DFT results

According to ωB97M-V//ωB97X-D3(BJ), gaseous Fe(acac)3 (name: tris(acetylacetonato)iron) has a Fe-centred 3d character of the orbital holding the additional electron in the structurally relaxed anion of 93 % and an rms radius of the added electron's orbital at the anion equilibrium geometry of 1.1 Å.